formula, symmetry, case, functional, remark, isotropic part of the ⁷⁵As hyperfine interaction [MHz], axial hyperfine interaction parameter b for ⁷⁵As (where A∥ = a + 2b) [MHz]
zinc-blende GaAs, F-43m, "vacancy of As next to a vacancy of Ga, charge +1, spin 1/2, about Cs symmetry, nucleus: As with 4 Ga at 2.45 to 2.47 Å, 4.08 Å from the atom with the most spin, mean of 2 alike", HSE, sensitive to the k-mesh; the isotropic part lacks core polarization; in a test radical the isotropic part was over 25% off the all-electron value, 14.7, 18.8